compound, case, method, remark, "IR int. loss (normalized per cell, height-matched single line) [km/mol]"
α-cristobalite SiO2(101) with a single-silanol density of 4.9 nm⁻², "loss peak (mostly the O-H stretch of OH bonded to Si) in the infrared difference spectrum (after less before, reacting groups only, field normal to the surface, 20 cm-1 line width) of the step O-H* + HfBr4 → O-HfBr3* + HBr, 1.6 nm² per periodic cell", r²SCAN+rVV10, not checked against measurements; the product may have lower forms, 3.3